DFT results

- BeZnSi2P4 (I-4): r2SCANh volume 17.7 Å³ per atom